DFT results

With r2SCAN+D3(BJ), we obtain for a freestanding sheet of MnS2O6F2 (P-3, No. 147) (2L) a net moment of 0.5 μB/atom.